First-principles data

At the TASK level, a Ga vacancy with added 2 H near the interface of Al2O3 on GaN(0001) (0.8 Å into the GaN from interface 1, the Ga face, (0001), of GaN against Al2O3) (remark: one site in one model; a metastable level in HSE06; the same calculation in HSE06 missed its lab check) shows a transition level above valence band of GaN (0/-1) of 0.47 eV. At the HISS level, an N vacancy with added 2 F near the interface of Si3N4 on the polar faces of GaN (1.4 Å into the GaN from interface 1, the Ga face, (0001), of GaN against Si3N4) (remark: one site in one model; a metastable level in HSE06; the defect moves or rebonds away from this site; the same calculation in HSE06 missed its lab check) shows a transition level above valence band of GaN (+1/0) of 3.86 eV and a transition level above valence band of GaN (0/-1) of 3.28 eV. According to r2SCAN, a Ga vacancy near the Al₂SiO₅/GaN(0001) interface (d = 1.5 Å from interface 2 into GaN, (0001̄) N-face of GaN abutting Al₂SiO₅, NN: 4 N) (remark: one site in one model; the same calculation in HSE06 missed its lab check) has a transition level above valence band of GaN (-1/-2) of 1.52 eV. According to HSE06, interstitial O near the SiO₂/GaN interfaces on both polar faces (5.1 Å into the GaN from interface 2, the N face, (000-1), of GaN against SiO2, bonded to 4 Ga at charge +2, bonded to 3 Ga at charge -2) (remark: one site in one model; this method missed its lab check) has a transition level above valence band of GaN (0/-2) of 2.86 eV, a transition level below conduction band of GaN (0/-2) of 0.36 eV, a transition level above valence band of amorphous SiO2 (0/-2) of 3.93 eV and a transition level below conduction band of amorphous SiO2 (0/-2) of 3.54 eV. At the r2SCAN level, gallium vacancy in the vicinity of the interface between a pseudomorphic Al₀.₅Ga₀.₅N layer and GaN(0001) (in Al₀.₅Ga₀.₅N, 1.0 Å from interface 2 (GaN (0001̄), N face, against Al₀.₅Ga₀.₅N), 4 N neighbours) (remark: one site in one model; one charge is only metastable; the defect moves or rebonds away from this site; the same calculation in HSE06 missed its lab check) shows a transition level above valence band of GaN (+4/+3) of -0.58 eV and a transition level above valence band of GaN (+3/0) of -0.12 eV.